Computed values

1. amorphous SiO2 with 4.1 OH per nm², reaction O-[C3H9Si]* + Mo(NMe2)4 → O-Mo(NMe2)3* + [C3H9Si]NMe2 (Mo(NMe2)4 = tetrakis(dimethylamido)molybdenum) at a full inhibitor layer of (dimethylamino)trimethylsilane (bound by SiMe3(NMe2) + H* → SiC3H9* + C2H7N; 2.8 per nm²), less one molecule per cell,, 1.45 nm² cell, gas at 10 Pa: transition-state theory on optB88-vdW//r²SCAN+rVV10 (remark: not checked against measurements; from a constrained structure, not a true saddle; one patch of a glass that a learned potential made; the separated products may be too high; the slab has a lower form; with estimated vibrations) base-10 logarithm of the per-site net rate in s⁻¹ at 150 °C, assuming no competing reactions -24.2, base-10 logarithm of the per-site net rate in s⁻¹ at 250 °C, assuming no competing reactions -20.6, base-10 logarithm of the per-site net rate in s⁻¹ at 350 °C, assuming no competing reactions -18.0